crystal & case & theory & remark & initial-state ΔBE(O 1s) vs. the O mean in the defect-free film [eV] & initial-state chemical shift of the O 1s XPS binding energy from the same atom's defect-free value [eV] \\
\hline
a-InGaZnO$_{4}$ at a low density of 4.75 g/cm³ & O atom (bonded to 1 In, 1 Ga and 1 Zn; 3.80 Å from the defect) at an O vacancy holding two H (charge +2; as one H on metal and a hydroxyl; the missing O was bonded to 1 In and 3 Zn; nearest metals Zn at 1.9 Å, In at 1.9 Å, Zn at 2.0 Å, Zn at 3.1 Å and Zn at 3.2 Å) & r²SCAN & not checked against measurements; a learned potential made the glass; without the cell's charged background, about 0.2 eV higher per unit of positive charge; with the core hole its sign may differ & 0.37 & -0.11 \\